Relaxed structures from a DFT study of TiB2 (P6/mmm); AlB2-type structure, in tension along [10-10]

They can include metastable forms, forms that only their symmetry keeps from distorting, and reference structures, such as a clean host or a free molecule. Many lattices were held, and may come from another functional.

The crystal (TiB2), relaxed in r2SCAN with its tensile strain held at 1% and its other strains free:
{"group": "Cmmm", "cell": {"a": 3.023, "b": 5.291, "c": 3.216}, "sites": [["B", "4j", 0, 0.3335, 0.5], ["Ti", "2a", 0, 0, 0]]}

The crystal (TiB2), relaxed in r2SCAN with its tensile strain held at 2.5% and its other strains free:
{"group": "Cmmm", "cell": {"a": 3.02, "b": 5.37, "c": 3.207}, "sites": [["B", "4j", 0, 0.3337, 0.5], ["Ti", "2a", 0, 0, 0]]}

The crystal (TiB2), relaxed in r2SCAN with its tensile strain held at 5% and its other strains free:
{"group": "Cmmm", "cell": {"a": 3.016, "b": 5.501, "c": 3.193}, "sites": [["B", "4j", 0, 0.3336, 0.5], ["Ti", "2a", 0, 0, 0]]}

The crystal (TiB2), relaxed in r2SCAN with its tensile strain held at 7.5% and its other strains free:
{"group": "Cmmm", "cell": {"a": 3.011, "b": 5.632, "c": 3.179}, "sites": [["B", "4j", 0, 0.3322, 0.5], ["Ti", "2a", 0, 0, 0]]}

The crystal (TiB2), relaxed in r2SCAN with its tensile strain held at 10% and its other strains free:
{"group": "Cmmm", "cell": {"a": 3.006, "b": 5.763, "c": 3.165}, "sites": [["B", "4j", 0, 0.3304, 0.5], ["Ti", "2a", 0, 0, 0]]}

The crystal (TiB2), relaxed in r2SCAN with its tensile strain held at 12.5% and its other strains free:
{"group": "Cmmm", "cell": {"a": 3.002, "b": 5.894, "c": 3.15}, "sites": [["B", "4j", 0, 0.3275, 0.5], ["Ti", "2a", 0, 0, 0]]}

The crystal (TiB2), relaxed in r2SCAN with its tensile strain held at 17.5% and its other strains free:
{"group": "Cmmm", "cell": {"a": 2.993, "b": 6.155, "c": 3.103}, "sites": [["B", "4j", 0, 0.3167, 0.5], ["Ti", "2a", 0, 0, 0]]}

The crystal (TiB2), relaxed in r2SCAN with its tensile strain held at 16.25% and its other strains free:
{"group": "Cmmm", "cell": {"a": 2.995, "b": 6.09, "c": 3.116}, "sites": [["B", "4j", 0, 0.3198, 0.5], ["Ti", "2a", 0, 0, 0]]}

The crystal (TiB2), relaxed in r2SCAN with its tensile strain held at 15% and its other strains free:
{"group": "Cmmm", "cell": {"a": 2.997, "b": 6.025, "c": 3.127}, "sites": [["B", "4j", 0, 0.3224, 0.5], ["Ti", "2a", 0, 0, 0]]}

The crystal (TiB2), relaxed in PBEsol with its tensile strain held at 1% and its other strains free:
{"group": "Cmmm", "cell": {"a": 3.016, "b": 5.279, "c": 3.179}, "sites": [["B", "4j", 0, 0.3335, 0.5], ["Ti", "2a", 0, 0, 0]]}

The crystal (TiB2), relaxed in PBEsol with its tensile strain held at 2.5% and its other strains free:
{"group": "Cmmm", "cell": {"a": 3.013, "b": 5.357, "c": 3.169}, "sites": [["B", "4j", 0, 0.3338, 0.5], ["Ti", "2a", 0, 0, 0]]}

The crystal (TiB2), relaxed in PBEsol with its tensile strain held at 5% and its other strains free:
{"group": "Cmmm", "cell": {"a": 3.009, "b": 5.488, "c": 3.156}, "sites": [["B", "4j", 0, 0.334, 0.5], ["Ti", "2a", 0, 0, 0]]}

The crystal (TiB2), relaxed in PBEsol with its tensile strain held at 7.5% and its other strains free:
{"group": "Cmmm", "cell": {"a": 3.004, "b": 5.619, "c": 3.141}, "sites": [["B", "4j", 0, 0.3335, 0.5], ["Ti", "2a", 0, 0, 0]]}

The crystal (TiB2), relaxed in PBEsol with its tensile strain held at 10% and its other strains free:
{"group": "Cmmm", "cell": {"a": 3.0, "b": 5.749, "c": 3.126}, "sites": [["B", "4j", 0, 0.3316, 0.5], ["Ti", "2a", 0, 0, 0]]}

The crystal (TiB2), relaxed in PBEsol with its tensile strain held at 12.5% and its other strains free:
{"group": "Cmmm", "cell": {"a": 2.995, "b": 5.88, "c": 3.109}, "sites": [["B", "4j", 0, 0.3292, 0.5], ["Ti", "2a", 0, 0, 0]]}

The crystal (TiB2), relaxed in PBEsol with its tensile strain held at 17.5% and its other strains free:
{"group": "Cmmm", "cell": {"a": 2.987, "b": 6.141, "c": 3.064}, "sites": [["B", "4j", 0, 0.3203, 0.5], ["Ti", "2a", 0, 0, 0]]}

The crystal (TiB2), relaxed in PBEsol with its tensile strain held at 20% and its other strains free:
{"group": "Cmmm", "cell": {"a": 2.987, "b": 6.272, "c": 3.029}, "sites": [["B", "4j", 0, 0.3147, 0.5], ["Ti", "2a", 0, 0, 0]]}

The crystal (TiB2), relaxed in PBEsol with its tensile strain held at 15% and its other strains free:
{"group": "Cmmm", "cell": {"a": 2.991, "b": 6.011, "c": 3.089}, "sites": [["B", "4j", 0, 0.3251, 0.5], ["Ti", "2a", 0, 0, 0]]}

The crystal (TiB2), relaxed in PBEsol with its tensile strain held at 16% and its other strains free:
{"group": "Cmmm", "cell": {"a": 2.99, "b": 6.063, "c": 3.078}, "sites": [["B", "4j", 0, 0.3233, 0.5], ["Ti", "2a", 0, 0, 0]]}

The crystal (TiB2), relaxed in RPBE with its tensile strain held at 1% and its other strains free:
{"group": "Cmmm", "cell": {"a": 3.046, "b": 5.332, "c": 3.241}, "sites": [["B", "4j", 0, 0.3335, 0.5], ["Ti", "2a", 0, 0, 0]]}

The crystal (TiB2), relaxed in RPBE with its tensile strain held at 2.5% and its other strains free:
{"group": "Cmmm", "cell": {"a": 3.043, "b": 5.412, "c": 3.231}, "sites": [["B", "4j", 0, 0.3337, 0.5], ["Ti", "2a", 0, 0, 0]]}

The crystal (TiB2), relaxed in RPBE with its tensile strain held at 5% and its other strains free:
{"group": "Cmmm", "cell": {"a": 3.039, "b": 5.544, "c": 3.217}, "sites": [["B", "4j", 0, 0.3338, 0.5], ["Ti", "2a", 0, 0, 0]]}

The crystal (TiB2), relaxed in RPBE with its tensile strain held at 7.5% and its other strains free:
{"group": "Cmmm", "cell": {"a": 3.035, "b": 5.676, "c": 3.204}, "sites": [["B", "4j", 0, 0.3331, 0.5], ["Ti", "2a", 0, 0, 0]]}

The crystal (TiB2), relaxed in RPBE with its tensile strain held at 10% and its other strains free:
{"group": "Cmmm", "cell": {"a": 3.03, "b": 5.808, "c": 3.188}, "sites": [["B", "4j", 0, 0.3307, 0.5], ["Ti", "2a", 0, 0, 0]]}

The crystal (TiB2), relaxed in RPBE with its tensile strain held at 12.5% and its other strains free:
{"group": "Cmmm", "cell": {"a": 3.025, "b": 5.94, "c": 3.171}, "sites": [["B", "4j", 0, 0.3278, 0.5], ["Ti", "2a", 0, 0, 0]]}

The crystal (TiB2), relaxed in RPBE with its tensile strain held at 17.5% and its other strains free:
{"group": "Cmmm", "cell": {"a": 3.017, "b": 6.204, "c": 3.124}, "sites": [["B", "4j", 0, 0.3177, 0.5], ["Ti", "2a", 0, 0, 0]]}

The crystal (TiB2), relaxed in RPBE with its tensile strain held at 16.25% and its other strains free:
{"group": "Cmmm", "cell": {"a": 3.019, "b": 6.138, "c": 3.137}, "sites": [["B", "4j", 0, 0.3207, 0.5], ["Ti", "2a", 0, 0, 0]]}

The crystal (TiB2), relaxed in RPBE with its tensile strain held at 15% and its other strains free:
{"group": "Cmmm", "cell": {"a": 3.021, "b": 6.072, "c": 3.149}, "sites": [["B", "4j", 0, 0.3233, 0.5], ["Ti", "2a", 0, 0, 0]]}
